Simulation summary

Li3InAl2Se6 [I-4] was studied in SCAN (remark: doubtful: it includes the strain energy of another functional's geometry), where its energy of formation equals -1.2 eV/atom.

Within r2SCAN+D3(BJ)-ATM, GaAl2As3 [Cmc21] is found to have an energy of formation of -0.5 eV/atom.

Zr4V4Al3Ga [Amm2] was studied in PET-OMAD-S (machine-learned potential), where its energy of formation equals -0.3 eV/atom.

Within RPA@r2SCAN, CsK2As [Fm-3m] is found to have an energy of formation of -0.4 eV/atom.

ScInTeS5 [P1] was studied in HSE06, where its energy of formation equals -0.7 eV/atom.

W2ZnS4 [Fd-3m] was studied in PBEsol, where its energy of formation equals -0.4 eV/atom.

Y2AsTe [R3m] was studied in HSE06 (remark: doubtful: it includes the strain energy of another functional's geometry), where its energy of formation equals -1.7 eV/atom.

AlWN3 [P21/m] was studied in PET-MAD-S 1.6 (machine-learned potential), where its energy of formation equals -0.7 eV/atom.

RbHBrI [Pm] was studied in MS0, where its energy of formation equals -1.0 eV/atom.

Rb5NaH6 [P-62m] was studied in PBEsol, where its energy of formation equals -0.1 eV/atom.

Within r2SCAN+D3(BJ)-ATM, Ca3Nb2O8 [C2/m] is found to have an energy of formation of -3.1 eV/atom.

Within r2SCAN, Ti2TaBi [P4/mmm] is found to have an energy of formation of -0.1 eV/atom.

Ta2NbAu [P4/mmm] was studied in r2SCAN, where its energy of formation equals -0.1 eV/atom.

MgLaLuSiO6 [R3] was studied in PBEsol, where its energy of formation equals -3.2 eV/atom.

Within HSE06, Cd6Te3S2Se [Cm] is found to have an energy of formation of -0.7 eV/atom.

Within PET-OMat-S (machine-learned potential), ZrNbB4 [Pmma] (2/2 SL) is found to have an energy of formation of -0.8 eV/atom.

Pt4S5Se3 [Pm] was studied in OFR2 (remark: doubtful: it includes the strain energy of another functional's geometry), where its energy of formation equals -0.5 eV/atom.

GaAl3B2P6 [P3m1] was studied in r2SCAN, where its energy of formation equals -0.4 eV/atom.

Sc2GaAl [Fm-3m] was studied in HSE06, where its energy of formation equals -0.6 eV/atom.

Within HSE06, HfRuRhGa [F-43m] is found to have an energy of formation of -1.1 eV/atom.

In4AlPAs4 [I-4m2] was studied in PET-OMAD-S (machine-learned potential), where its energy of formation equals -0.2 eV/atom.

Within PBEsol, TiIn6 [Fm-3m] is found to have an energy of formation of 0.0 eV/atom.

Within HSE06, MnSnTaS6 [P3m1] (remark: doubtful: it includes the strain energy of another functional's geometry) is found to have an energy of formation of -0.7 eV/atom.

TeSe2 [P41212] was studied in HSE06, where its energy of formation equals 0.1 eV/atom.

Within MS-B86bl, Nb4InGeN2 [P-6m2] (remark: doubtful: it includes the strain energy of another functional's geometry) is found to have an energy of formation of -0.6 eV/atom.

Zn2Hg3Te5 [I-4m2] was studied in LDA, where its energy of formation equals -0.2 eV/atom.

YAlSn [P-6m2] was studied in RPA@r2SCAN, where its energy of formation equals -0.5 eV/atom.

TiPtPdZn [I-4m2] was studied in r2SCAN, where its energy of formation equals -0.8 eV/atom.

SrIrRhB2 [I-4m2] was studied in MACE-MPA-0 (machine-learned potential), where its energy of formation equals -0.5 eV/atom.

Ni5GeAl [P4/mmm] was studied in PET-OMat-S (machine-learned potential), where its energy of formation equals -0.2 eV/atom.

Within optPBE-vdW, GaB3P2Sb2 [Cmm2] (remark: doubtful: it includes the strain energy of another functional's geometry) is found to have an energy of formation of 0.2 eV/atom.

Cu5Sn [F-43m] was studied in MACE-MPA-0 (machine-learned potential), where its energy of formation equals 0.1 eV/atom.